{"formula": "AlGaSb2", "sg": "P-4m2, no. 115", "case": "interstitial magnesium atom, alloy with ordered site occupancies", "xc": "r2SCAN+rVV10", "magnesium Bader net charge at a total defect charge of +2 [e]": 1.63}